Computed values

At the PBEsol level, neutral Yb on the Ir site in C15 YbIr2 (24-atom host supercell, Ir-rich regime) shows a formation energy E_f of 2.55 eV.